First-principles data

| Formula | Space group | Theory | Remark | Result |
|---|---|---|---|---|
| Al2AgCo | P4/mmm, #123 | r2SCAN | - | interband part of Im ε(ω) at a photon energy of 3 eV 14; interband part of Im ε(ω) at a photon energy of 5 eV 10 |
| SnSr7P6 | Ibam, #72 | r²SCAN+rVV10 | - | ΔE_f -1.13 eV per atom |
| AlCuNi6 | P4/mmm, #123 | r2SCAN | - | unscreened plasma frequency 4.95 eV; root-mean-square Fermi velocity 3.86 ×10⁵ m/s; resistivity–mean free path product (ρλ) 9.21 ×10⁻¹⁶ Ω m²; minimum unscreened plasma frequency 4.74 eV; highest plasma frequency ω_p in any direction 5.05 eV; resistivity–mean free path product along the best axis 9.14 ×10⁻¹⁶ Ω m² |
| Zn3SrAs3 | P63/m, #176 | r²SCAN+rVV10 | - | mean atoms-in-molecules (AIM) basin volume for Sr 18.5 Å3; mean atoms-in-molecules (AIM) basin volume for Zn 16.6 Å3; mean atoms-in-molecules (AIM) basin volume for As 30.3 Å3 |
| MgHf3N | Cmcm | r2SCAN | - | closest Hf–N contact distance 2.20 Å; closest Mg–Hf contact distance 2.95 Å |
| AlNaRb2P2 | Ibam, #72 | r²SCAN+rVV10 | - | ΔE_hull 0.0 meV/atom; cohesive energy (E_coh) 2.97 eV per atom; density 2.96 g/cm^3 |
| Li2RbPSe4 | I-42m, #121 | r²SCAN+rVV10 | - | average net Bader charge per Rb atom 0.78 e; average net Bader charge per Li atom 0.90 e; average net Bader charge per P atom 0.58 e; average net Bader charge per Se atom -0.79 e |
| ordered CaGe0.5Si0.5 | Amm2, #38 | r2SCAN | - | real part of the dielectric function at 633 nm 13; imaginary permittivity ε″ at 633 nm 6.2 |
| cubic double perovskite UZnBa2O6 | - | r2SCAN | - | occupation n_5f per U atom 2.5; mean energy of the filled uranium 5f states measured from the valence band edge -2.09 eV; occupation n_2p per O atom 4.9; mean energy of the filled oxygen 2p states measured from the valence band edge -2.19 eV |
| Bi2MnZr3Hf3 | P-62m, #189 | r2SCAN | - | average net Bader charge per Hf atom 0.78 e; average net Bader charge per Zr atom 0.94 e; average net Bader charge per Mn atom -1.79 e; average net Bader charge per Bi atom -1.67 e |
| C12H16N2O | P-1, #2 | r²SCAN+rVV10 shifted to the HSE06 gap | - | principal refractive index at 589 nm (30° from b) 1.65; refractive index n at 15° from [100] (λ = 589 nm) 1.77; RI at 589 nm (28° from the c axis) 1.95 |
| ZnCuZr6 | Pm-3, #200 | r2SCAN | - | volume per atom 20.3 A^3/atom |
| AlSr2SiP | P21/m, #11 | r2SCAN | - | r2SCAN-calculated gap in the absence of spin-orbit effects 0.45 eV |
| C12H16Br2CuN2O3 | P-1, #2 | r²SCAN+rVV10 | - | m_e* (DOS) 19 m_0; effective density of states in the conduction band at 300 K 2e+21 cm⁻³; energy distance to the next-lowest conduction band with the same spin orientation 0.00 eV; hole density-of-states effective mass 13 m_0; effective valence band density of states (300 K) 1.1e+21 cm⁻³; ΔE to next VB (same spin) 0.05 eV |
| NiZnMgF6 | P-31c, #163 | r²SCAN+U | - | ∂E_g/∂p 13.3 meV/GPa; calculated band gap volume deformation potential -1.46 eV; calculated V(∂E_g^dir/∂V) -1.41 eV; log-log slope of magnetic moment versus volume -0.02; bulk modulus 110 GPa |
| AgAs2O6 | C2/m, #12 | r2SCAN | elastically unstable | elastic tensor component C11 366 GPa; elastic tensor component C12 138 GPa; elastic tensor component C13 82.9 GPa; elastic tensor component C22 309 GPa; elastic tensor component C23 59.1 GPa; elastic tensor component C33 166 GPa |